MS-PBEl run on SnGe2SiO8 (C2/m) finished: me* = 0.27 m₀
r²SCAN+D3(BJ) run on Mo₂SSe₂Te (R3m, no. 160) finished: me* = 0.63 m₀